A (11-20)-oriented surface of KPrTe2 [R-3m] (4.6-Å-thick slab) was studied in PBEsol, where its surface energy equals 0.44 J/m2.
A (010)-oriented surface of Nb2W2Mo [Fmm2] (4.5-Å-thick slab) was studied in BEEF-vdW, where its density of states within about 0.2 eV of the Fermi level equals 1.153 states/eV per atom.
A (010)-oriented surface of Ba2Au2Sn [Immm] (9.6-Å-thick slab) was studied in r2SCAN, where its surface energy equals 0.48 J/m2.
Within HSE06, Hf substituting for Zr in Sc2ZrS3 [P63/mmc] (1 in 6) (remark: doubtful: the cells may differ in a second way, such as a distortion that only some of them made, so their differences needn't come from the stated change) is found to have a density of states within about 0.4 eV of the Fermi level of 0.270 states/eV per atom.
Within r2SCAN, a Se-on-P substitution (SeP) (next to 4 In) in In2AlN2P [Pm] (site fraction 1/4) is found to have a lattice constant a of 6.312 Å, a lattice constant b of 3.558 Å, a lattice constant c of 8.946 Å, a mean distance from the doped site to its 4 nearest neighbours of 2.562 Å and a change in volume per atom of 1.451 %.
The (11-20) surface of Zr2Pd3NiAl2 [P3m1] (8.4 Å film) was studied in SOGGA (remark: doubtful: it includes the strain energy of another functional's geometry), where its surface energy equals 2.04 J/m2.
Within r2SCAN, a Ge-on-As substitution (GeAs) in scheelite-type LaAsO4 (site fraction 1/4) is found to have a lattice constant a of 5.204 Å, a lattice constant c of 11.89 Å, a mean distance from the doped site to its 4 nearest neighbours of 1.763 Å and a change in volume per atom of 0.642 %.
Within PBEsol, the neutral Pt vacancy (VPt) in Sc4PtAu3 [Pmmm] (pure-element reservoirs, 32-atom supercell) is found to have a defect formation energy of 2.59 eV.
Within PBEsol, the neutral Se vacancy (VSe) (next to 1 Ag and 3 Mo) in Chevrel-phase Mo6AgSe8 (pure-element reservoirs, 30-atom supercell) is found to have a defect formation energy of 2.23 eV.
Hf19TiN8 [P1] was studied in r2SCAN, where its lattice constant a equals 7.609 Å, its lattice constant b equals 8.158 Å and its lattice constant c equals 8.200 Å.
Within LDA, an Ag-on-Ru substitution (Ag_Ru) in VRuCoNi [Pmmm] (25% Ag-doped) is found to have a density of states within about 0.4 eV of the Fermi level of 0.992 states/eV per atom, a spin polarisation near the Fermi level of -7.78 %, a net spin moment of the cell of 1.934 μB and a largest spin moment on one atom of 0.481 μB.
Li9SiGe2 [Immm] was studied in MACE-MPA-0 (machine-learned potential), where its energy of formation equals -0.29 eV/atom.